HSE06 + spin-orbit coupling gives electrons in KNaS (Pnma) a S (900 K, doping 1e+18 cm⁻³) of -484 uV/K, a S (900 K, doping 1e+19 cm⁻³) of -289 uV/K and a S (900 K, doping 1e+20 cm⁻³) of -119 uV/K.

r²SCAN+rVV10 and HSE06 predicts that Rb$_{2}$MnSe$_{2}$ (Ibam, #72) has an electronic part of the relative permittivity (ε$_{el}$) of 3.79, an ionic permittivity of 3.00, a real part of the refractive index of 1.95, a birefringence magnitude of 0.155, a below-gap reflectance of 0.103 and an electronic contribution to the polarizability of 18.5 Å³ per formula unit.

r²SCAN + spin-orbit coupling predicts that electrons in Zn$_{2}$Ti$_{3}$O$_{8}$ (C2/m, #12) has a S (300 K, doping 1e+18 cm⁻³) of -570 uV/K, a S (300 K, doping 1e+19 cm⁻³) of -372 uV/K, a S (300 K, doping 1e+20 cm⁻³) of -188 uV/K and a S (300 K, doping 1e+21 cm⁻³) of -68 uV/K.

In experiments on B2O3 (P3121), the refractive index is 1.653 (B2O3-I (trigonal), single crystal, at 589 nm, in the basal plane, immersion) and the refractive index is 1.632 (B2O3-I (trigonal), single crystal, at 589 nm, along c, immersion). r²SCAN gives boron oxide-I a n (E ⊥ c) of 1.646 and a n$_{c}$ of 1.628.

r²SCAN gives GeSi (Pmma, #51) an electronic part of the relative permittivity (ε$_{el}$) of 13.4, an ionic permittivity of 0.02, a real part of the refractive index of 3.66, a birefringence magnitude of 0.018, a below-gap reflectance of 0.326 and an electronic contribution to the polarizability of 8.21 Å³ per formula unit.

r²SCAN+rVV10 predicts that SiSeS (P2$_{1}$/c, #14) (at T = 300 K) has an a-axis phonon thermal conductivity κ$_{ph}$ of 1.3 W/(m·K), a κ$_{lat}$ (b axis) of 3.0 W/(m·K) and a κ$_{L}$ along c of 6.0 W/(m·K).

r²SCAN + spin-orbit coupling gives electrons in La$_{2}$Ni$_{5}$C$_{3}$ (P4/mbm, #127) (remark: The undoped crystal's own electrons and holes change the coefficient by 10 μV/K or more up to 10²¹ per cm³ at 300 K, up to 10²¹ at 600 K and up to 10²¹ at 900 K, and the second set's often at heavier doping and lower temperature too. Those values, of which some even have their sign reversed, hang on the overlap, and on giving electrons and holes the same relaxation time. r2SCAN can close a real gap) a S (300 K, doping 1e+18 cm⁻³) of 45 uV/K, a S (300 K, doping 1e+19 cm⁻³) of 44 uV/K, a S (300 K, doping 1e+20 cm⁻³) of 37 uV/K and a S (300 K, doping 1e+21 cm⁻³) of -45 uV/K.

r²SCAN+rVV10 predicts that AgZnInTe$_{3}$ (Cm, #8) (at T = 300 K) has an a-axis phonon thermal conductivity κ$_{ph}$ of 2.2 W/(m·K), a κ$_{lat}$ (b axis) of 2.6 W/(m·K) and a κ$_{L}$ along c of 2.1 W/(m·K).